Computed values

ordered Si3.5GeSn1.5C in Cm, No. 8 / PET-MAD-S 1.6 (machine-learned potential) / polycrystalline shear modulus in the Voigt-Reuss-Hill approximation 49.89 GPa / Young's modulus (Voigt–Reuss–Hill average) 124.5 GPa / Γ-point frequency of the computational cell's topmost phonon branch 738.9 cm⁻¹ / Poisson's ratio νH in the Hill approximation 0.247 / vL (polycrystal) 5.875 km/s / polycrystalline transverse sound velocity 3.404 km/s